DFT results

CoSn2 [I4/mcm, no. 140], uniaxial [100] strain of -1.2% by r2SCAN → frequency of the lowest Γ-point optical mode (negative values denote imaginary frequencies) 99.43 cm-1
Zr3TaSi4 [Pm, no. 6] by r²SCAN-L → ΔH_f -0.74 eV/atom
SnMoS3Te [P3m1], at 4 GPa by rVV10 → calculated E_g 0.00 eV
MgCdO2 [I-42d, no. 122] by LDA → conduction-band effective mass 0.23 m_0
RbLiTe [P4/nmm] by PBEsol → isotropically averaged refractive index n(λ → ∞) 2.145, birefringence (n_e − n_o) -0.094
Cs2ZnO2 [I4/mmm, no. 139] by r2SCAN → conduction-band effective mass 0.52 m_0
In2GaAs2Sb [P-3m1, no. 164], sheared by +2.25% between the [0001] and [1-100] axes by HSE06 → electronic DOS in a window of about ±0.2 eV centered on the Fermi energy 0.435 states/eV per atom
SnPbGe2Si8 [P1, no. 1], (010) biaxial strain, ε_∥ = +2.4%, ε_⊥ = 0 by LDA → strain-induced change in total energy 14.80 meV atom⁻¹, mean biaxial stress (tension positive) 4.261 GPa